DFT-HSE06 gives Mg at the Ga position (Mg_Ga) in hexagonal gallium nitride (charge 0, spin 1/2, about C1 symmetry, nucleus: Ga with 4 N at 1.94 to 1.95 Å, 4.85 Å from the atom with the most spin) (remark: may not be the lowest state of this charge; the cell is far too small for this state; the isotropic part lacks core polarization) a ⁶⁹Ga principal hyperfine coupling constant (smallest in magnitude) of -24.4 MHz, a ⁶⁹Ga principal hyperfine coupling constant (second largest in magnitude) of -26.6 MHz and a ⁶⁹Ga A-tensor eigenvalue of largest magnitude of -27.5 MHz. DFT-HSE06 predicts that a vacancy of Ga in beta-Ga2O3 (C2/m) (charge +2, spin 3/2, on the Ga site with 4 O at a mean 1.84 Å, about C1 symmetry, nucleus: Ga with 6 O at 1.85 to 2.22 Å, part of the defect, 3.5 Å from the atom with the most spin) (remark: a lower, rearranged state exists; the state is in doubt; the ground state is unsure; the isotropic part lacks core polarization) has a ⁶⁹Ga principal hyperfine coupling constant (smallest in magnitude) of -38.4 MHz, a ⁶⁹Ga principal hyperfine coupling constant (second largest in magnitude) of -39.1 MHz and a ⁶⁹Ga A-tensor eigenvalue of largest magnitude of -41.4 MHz. DFT-HSE06 gives a defect pair of Mg at the Zn position and a Zn vacancy (Mg_Zn–V_Zn) in IGZO (P2/m, #10) (Ga and Zn ordered in rows, charge -1, spin 1/2, about C1 symmetry, nucleus: Ga with 5 O at 1.87 to 2.15 Å, 1.89 Å from the atom with the most spin) (remark: this charge is never the stable one; the isotropic part lacks core polarization) a ⁶⁹Ga principal hyperfine coupling constant (smallest in magnitude) of -94.2 MHz, a ⁶⁹Ga principal hyperfine coupling constant (second largest in magnitude) of -96.0 MHz and a ⁶⁹Ga A-tensor eigenvalue of largest magnitude of -98.3 MHz. DFT-HSE06 gives C in an interstitial position (Cᵢ) in zinc-blende gallium arsenide (charge 0, spin 1, about Cs symmetry, nucleus: Ga with 4 As at 2.41 to 2.44 Å, 3.52 Å from the atom with the most spin, mean of 2 alike) (remark: the isotropic part lacks core polarization) a ⁶⁹Ga principal hyperfine coupling constant (smallest in magnitude) of 53.9 MHz, a ⁶⁹Ga principal hyperfine coupling constant (second largest in magnitude) of 54.6 MHz and a ⁶⁹Ga A-tensor eigenvalue of largest magnitude of 71.6 MHz.